Co2Lu3Si3(0 1 0) surface [Cmcm] was studied in DFT-r2SCAN, where its E_surf equals 1.31 J/m^2. The (10-10) surface of HoMgNi [P-62m] (no spin) was studied in DFT-PBEsol, where its E_surf equals 1.14 J/m^2. Within DFT-HSE06, Cu2GeTe2Se [Cmc21] is found to have a calculated electronic band gap of 0.43 eV. Sc2CuAl3 [R-3m] was studied in DFT-PBEsol, where its γ (most stable face and termination) equals 1.47 J/m^2. AlCaLiN2 [P2_1/c] was studied in DFT-r2SCAN, where its mean atomic volume equals 11.4 A^3/atom. PdSi64 [P-43m] was studied in DFT-r2SCAN, where its mean atomic volume equals 20.0 A^3/atom. InZnTi2 [P4/mmm] was studied in DFT-PBEsol, where its volumetric mass density equals 6.89 g/cm³, its energy above the convex hull of competing phases equals 2 meV atom⁻¹ and its N(EF) equals 1.00 per eV per atom. Sr2CrWO6 [C2/m] was studied in r2SCAN+U, where its ΔEf equals -2.79 eV atom⁻¹.